At the SevenNet-0 (machine-learned potential) level, MnVAs2Br2 (Pm) (remark: doubtful: it relaxed to a cell whose proportions differ from the given one's by over 8%) shows a formation energy from the elements of -0.3 eV/atom.
According to LDA, BeSnAs2 (R3m) has a formation energy from the elements of -0.1 eV/atom.